With r2SCAN meta-GGA, we obtain for BaGa2H2 in #164 a shear elastic modulus of 41.3 GPa, a Young's modulus of elasticity of 95.5 GPa, a negative ratio of transverse to axial strain of 0.16, a crystallographic density D_x of 5.29 g/cc, a bulk modulus −V(∂P/∂V) of 44.6 GPa and a universal anisotropy index (5G_V/G_R + K_V/K_R − 6) of 0.87. With r2SCAN meta-GGA, we obtain for Pb2UTeO8 in #14 a shear elastic modulus of 44.1 GPa, a Young's modulus of elasticity of 111 GPa, a negative ratio of transverse to axial strain of 0.26, a crystallographic density D_x of 8.41 g/cc, a bulk modulus −V(∂P/∂V) of 75.5 GPa and a universal anisotropy index (5G_V/G_R + K_V/K_R − 6) of 0.91. With r2SCAN meta-GGA, we obtain for Y7Fe2Se2 in #44 a shear elastic modulus of 34.7 GPa, a Young's modulus of elasticity of 87.0 GPa, a negative ratio of transverse to axial strain of 0.25, a crystallographic density D_x of 5.32 g/cc, a bulk modulus −V(∂P/∂V) of 58.9 GPa and a universal anisotropy index (5G_V/G_R + K_V/K_R − 6) of 0.24. Calculations on CeMg2Ni9 in #166 with r2SCAN meta-GGA yield a shear elastic modulus of 69.3 GPa, a Young's modulus of elasticity of 180 GPa, a negative ratio of transverse to axial strain of 0.30, a crystallographic density D_x of 7.58 g/cc, a bulk modulus −V(∂P/∂V) of 148 GPa and a universal anisotropy index (5G_V/G_R + K_V/K_R − 6) of 0.19. Calculations on Ni4Ir in #87 with r2SCAN meta-GGA yield a shear elastic modulus of 106 GPa, a Young's modulus of elasticity of 276 GPa, a negative ratio of transverse to axial strain of 0.31, a crystallographic density D_x of 12.4 g/cc, a bulk modulus −V(∂P/∂V) of 239 GPa and a universal anisotropy index (5G_V/G_R + K_V/K_R − 6) of 0.82. With r2SCAN meta-GGA, we obtain for InGa2CrS6 in #15 a shear elastic modulus of 38.2 GPa, a Young's modulus of elasticity of 98.4 GPa, a negative ratio of transverse to axial strain of 0.29, a crystallographic density D_x of 4.07 g/cc, a bulk modulus −V(∂P/∂V) of 76.9 GPa and a universal anisotropy index (5G_V/G_R + K_V/K_R − 6) of 0.33. Calculations on Ca2LaRh2 in #71 with r2SCAN meta-GGA yield a shear elastic modulus of 19.6 GPa, a Young's modulus of elasticity of 52.3 GPa, a negative ratio of transverse to axial strain of 0.33, a crystallographic density D_x of 5.69 g/cc, a bulk modulus −V(∂P/∂V) of 44.0 GPa and a universal anisotropy index (5G_V/G_R + K_V/K_R − 6) of 1.5. Calculations on Sc6CuAl5 in #65 with r2SCAN meta-GGA yield a shear elastic modulus of 42.7 GPa, a Young's modulus of elasticity of 109 GPa, a negative ratio of transverse to axial strain of 0.28, a crystallographic density D_x of 3.42 g/cc, a bulk modulus −V(∂P/∂V) of 83.7 GPa and a universal anisotropy index (5G_V/G_R + K_V/K_R − 6) of 6.3. With r2SCAN meta-GGA, we obtain for Ca3PdGe3 in #63 a shear elastic modulus of 38.1 GPa, a Young's modulus of elasticity of 95.2 GPa, a negative ratio of transverse to axial strain of 0.25, a crystallographic density D_x of 4.70 g/cc, a bulk modulus −V(∂P/∂V) of 63.3 GPa and a universal anisotropy index (5G_V/G_R + K_V/K_R − 6) of 0.18. With r²SCAN+rVV10, we obtain for GaCr2Te4 in Fd-3m a shear elastic modulus of 21.5 GPa, a Young's modulus of elasticity of 57.1 GPa, a negative ratio of transverse to axial strain of 0.33, a crystallographic density D_x of 6.01 g/cc, a bulk modulus −V(∂P/∂V) of 55.0 GPa and a universal anisotropy index (5G_V/G_R + K_V/K_R − 6) of 0.82. With r2SCAN meta-GGA, we obtain for PdAg2S in #63 a shear elastic modulus of 15.3 GPa, a Young's modulus of elasticity of 43.4 GPa, a negative ratio of transverse to axial strain of 0.41, a crystallographic density D_x of 8.46 g/cc, a bulk modulus −V(∂P/∂V) of 78.4 GPa and a universal anisotropy index (5G_V/G_R + K_V/K_R − 6) of 1.0. With r2SCAN meta-GGA, we obtain for SrSi2 in #164 a shear elastic modulus of 39.8 GPa, a Young's modulus of elasticity of 97.9 GPa, a negative ratio of transverse to axial strain of 0.23, a crystallographic density D_x of 3.39 g/cc, a bulk modulus −V(∂P/∂V) of 57.4 GPa and a universal anisotropy index (5G_V/G_R + K_V/K_R − 6) of 1.5. Measurements on SrSi2 (SrSi2 type, P4332) find a bulk modulus of 50.3 GPa. Measurements on SrSi2 (cubic, P4332) find a density of 3.45 g/cm³ (about 1.5 wt% Ca impurity, X-ray density).